GGA-PBEsol gives diffusion of the pair of substitutional Mn and a vacancy on Rh sites along the Σ3 (111)[1-10] symmetric tilt grain boundary in CsCl-type RhAl (remark: not checked against measurements) a defect segregation energy with respect to bulk RhAl (negative = bound) of 0.00 eV.

GGA-PBEsol predicts that diffusion of the interstitial H along the coincidence interface of RhAl(110) with O-terminated α-quartz SiO2(0001) (10:6 lattice match, 0° rotation, strains of 0.9% and -1.1% in SiO2) (remark: the same calculation in r2SCAN missed its lab check; an idealized interface; metastable, as the host can rebuild around the defect) has a defect segregation energy with respect to bulk RhAl (negative = bound) of -1.99 eV.